Simulation summary

SrIr₂In₉ (P6/mmm), neutral Ir vacancy defect, 36-atom cell, from the pure elements
functional: PBEsol
formation energy: 0.88 eV